crystal & case & theory & remark & minimum Al–Ru bond length [angstrom] & maximum bond distance r$_{max}$(Al–Ru) [angstrom] & d$_{min}$(Al–Al) [angstrom] & longest Al-Al bond distance [angstrom] & d(Al–C_ads) [angstrom] & d(Al–Mo_ads) [angstrom] \\
\hline
bare RuAl(110) & surface Al atom (bonded to 6 Ru and 3 Al, and to C and Mo of the adsorbate; 0.1 Å below the adsorbate-free surface's top heavy atom) beside reacted Mo(CO)6 (split into C5MoO5 (on Al and Ru) and CO (on Al and Ru)), coverage 1.00 per nm² & r2SCAN+rVV10 & other products may be lower & 2.48 & 2.66 & 2.89 & 2.92 & 2.22 & 2.75 \\